Calculated properties

formula  symmetry  experimental value  theory  enthalpy of formation [eV/atom]
BiIrO3  Pn-3  -  r²SCAN+rVV10  -0.92
orthorhombic CsPO<sub>3</sub>  #57  CsPO3 (phase not stated): formation enthalpy = -296.7 kcal/mol (298 K)  r²SCAN0  -2.48